Task: estimate the r2SCAN result for monoclinic CoLa2SiGe [Cm, No. 8] (uniaxial strain ∥ [100]: -2.4%, transverse dimensions constant).
Answer: electronic density of states near the Fermi level (within about 0.2 eV) 0.736 states/eV per atom